DFT results

H-terminated 4H-SiC(000$\bar{1}$) (one H per top C) with 12.2 H per nm² replaced by F, removal of one surface atom as SiF4(g), periodic surface cell, 0.98 nm² in area | HSE06//r2SCAN+rVV10 (remark: not checked against measurements; a rebuilt layer, which a real surface needn't reach; an upper bound; on the hexagonally stacked one of this polytype's two terraces) | removal energy (at the easiest site found, with any ligands taken from the surface): 8.44 eV
bare Ir(111) following oxygen adsorption, 11.8 × 10¹⁴ cm⁻² O added, removal of one surface atom as IrO3(g), periodic surface cell, 0.76 nm² in area | r2SCAN+rVV10 (remark: not checked against measurements; a rebuilt layer, which a real surface needn't reach; an upper bound) | removal energy (at the easiest site found, with any ligands taken from the surface): 4.18 eV
slab of W(110) with preadsorbed O (0.50 ML, 2×1 pattern, threefold hollow positions) and 7.1 Cl atoms subsequently adsorbed per nm², removal of one surface atom as W(g), periodic surface cell, 1.13 nm² in area | r2SCAN+rVV10 (remark: not checked against measurements; a rebuilt layer, which a real surface needn't reach; an upper bound) | removal energy (at the easiest site found, with any ligands taken from the surface): 9.31 eV
initially bare amorphous InGaZnO4, after adsorbing 6.0 HBr per nm², removal of one surface atom as H2O(g), 1.16 nm² cell | RPBE//r2SCAN+rVV10 (remark: not checked against measurements; a rebuilt layer, which a real surface needn't reach; an upper bound; one patch of a glass that a learned potential made) | removal energy (at the easiest site found, with any ligands taken from the surface): 0.27 eV
HCl adsorbed at 2.1 nm⁻² on hydroxylated bixbyite Y$_2$O$_3$(111) bearing 3.1 bridge-bonded OH per nm², removal of one surface atom as H2O(g), periodic surface cell, 1.94 nm² in area | rev-vdW-DF2//r2SCAN+rVV10 (remark: not checked against measurements; a rebuilt layer, which a real surface needn't reach; an upper bound) | removal energy (at the easiest site found, with any ligands taken from the surface): 1.96 eV
(0001) surface of GaN, three quarters of its topmost gallium atoms capped by OH and the remainder by H$_2$O, after exchanging 8.6 OH per square nanometer for chlorine, removal of one surface atom as GaCl3(g), periodic surface cell, 1.05 nm² in area | rev-vdW-DF2//r2SCAN+rVV10 (remark: not checked against measurements; a rebuilt layer, which a real surface needn't reach; an upper bound; the polar slab has an unscreened field; the starting surface has a lower form) | removal energy (at the easiest site found, with any ligands taken from the surface): 3.41 eV
AlN(0001), with three F for every four top Al atoms, after adsorbing 6.0 HF per nm², removal of one surface atom as NH3(g), 1.00 nm² cell | rev-vdW-DF2//r2SCAN+rVV10 (remark: not checked against measurements; a rebuilt layer, which a real surface needn't reach; an upper bound; the polar slab has an unscreened field) | removal energy (at the easiest site found, with any ligands taken from the surface): 2.18 eV
bare Ag(111) following sulfur adsorption, 13.9 × 10¹⁴ cm⁻² S added, removal of one surface atom as Ag(g), periodic surface cell, 0.86 nm² in area | rev-vdW-DF2//r2SCAN+rVV10 (remark: not checked against measurements; a rebuilt layer, which a real surface needn't reach; an upper bound) | removal energy (at the easiest site found, with any ligands taken from the surface): 2.72 eV
diamond(100)-(2×1), with one H on each dimer atom, after replacing 11.9 H per nm² by Cl, removal of one surface atom as CCl(g), periodic surface cell, 1.01 nm² in area | RPBE//r2SCAN+rVV10 (remark: not checked against measurements; an upper bound) | removal energy (at the easiest site found, with any ligands taken from the surface): 5.52 eV
initially bare α-Al2O3(1-102), after adsorbing 6.6 HF per nm², removal of one surface atom as AlF3(g), 1.22 nm² cell | HSE06//r2SCAN+rVV10 (remark: not checked against measurements; an upper bound) | removal energy (at the easiest site found, with any ligands taken from the surface): 4.21 eV
originally pristine wurtzite-type ZnO(10$\bar{1}$0) surface carrying 4.5 H adatoms per nm², removal of one surface atom as H2O(g), periodic surface cell, 1.34 nm² in area | HSE06//r2SCAN+rVV10 (remark: not checked against measurements; an upper bound) | removal energy (at the easiest site found, with any ligands taken from the surface): 0.99 eV
restructured clean m-ZrO$_2$(001) after adsorption of 11.2 HCl molecules per nm², removal of one surface atom as ZrCl4(g), periodic surface cell, 1.07 nm² in area | HSE06//r2SCAN+rVV10 (remark: not checked against measurements; a rebuilt layer, which a real surface needn't reach; an upper bound) | removal energy (at the easiest site found, with any ligands taken from the surface): 0.51 eV